With HSE06, we obtain for LiAgSO4 in I-4 a ΔHf of -1.53 eV per atom.
Calculations on MgNi4As2 in P42/mnm with OFR2 (remark: doubtful: it includes the strain energy of another functional's geometry) yield a ΔHf of -0.32 eV per atom.
With MS2, we obtain for Al3BGaN5 in Cm (remark: doubtful: it includes the strain energy of another functional's geometry) a ΔHf of -1.04 eV per atom.
With PBEsol, we obtain for CrFeIr6 in Pmma (remark: not the ground state) a ΔHf of -0.12 eV per atom.
Calculations on CaAuCuGe2 in I-4m2 with PET-OMAD-S (machine-learned potential) yield a ΔHf of -0.44 eV per atom.
Calculations on NaAsS2 in C2/c with rSCAN (remark: doubtful: it includes the strain energy of another functional's geometry) yield a ΔHf of -0.70 eV per atom.
Calculations on Cl2K in C2/m with PBEsol+D3(BJ) (remark: doubtful: it includes the strain energy of another functional's geometry) yield a ΔHf of -1.46 eV per atom.
Calculations on Ag2CuIn4 in C2/m with BEEF-vdW (remark: doubtful: it includes the strain energy of another functional's geometry) yield a ΔHf of 0.05 eV per atom.
Calculations on Ga2S2Te in R-3m with HSE06+D3(BJ) (remark: doubtful: it includes the strain energy of another functional's geometry) yield a ΔHf of -0.54 eV per atom.
Calculations on a two-dimensional crystal of HISeZr in R3m (1L) with r²SCAN+D3(BJ) yield a ΔHf of -1.16 eV per atom.
With r²SCAN, we obtain for Ca2Zn3 in P4/mbm a ΔHf of -0.18 eV per atom.
Calculations on BaC2F2O6Pb2 in R-3m with SCAN (remark: doubtful: it includes the strain energy of another functional's geometry) yield a ΔHf of -2.19 eV per atom.
With r²SCAN+D3(BJ)-ATM, we obtain for Mo2S6Ta in Cm a ΔHf of -1.13 eV per atom.
Calculations on AsFMgO4Pb in C2/c with PBEsol yield a ΔHf of -1.94 eV per atom.
With r²SCAN, we obtain for Ag7Pd2 in P-31m a ΔHf of -0.05 eV per atom.
With r²SCAN, we obtain for SiTaZr in P-62m a ΔHf of -0.69 eV per atom.
Calculations on Ca3LaNi8 in R3m with r²SCAN yield a ΔHf of -0.17 eV per atom.
With HSE06, we obtain for AuBa4Rh2Zn in P-6m2 (remark: doubtful: it includes the strain energy of another functional's geometry) a ΔHf of -0.40 eV per atom.
Calculations on Sc4FeAl3 in P4/mmm with SevenNet-0 (machine-learned potential) yield a ΔHf of -0.43 eV per atom.
Calculations on BSe2Ta2 in R-3m with rVV10 yield a ΔHf of -0.72 eV per atom.
Calculations on Cu2P in Fm-3m with MACE-MPA-0 (machine-learned potential) yield a ΔHf of -0.09 eV per atom.
With PBEsol, we obtain for InPd2Zn in Fm-3m a ΔHf of -0.52 eV per atom.
With PBEsol, we obtain for Br6Ca2KNa in R3 a ΔHf of -2.02 eV per atom.
Calculations on NbRh3Ti2 in P4/mmm with LDA (remark: doubtful: it includes the strain energy of another functional's geometry) yield a ΔHf of -0.65 eV per atom.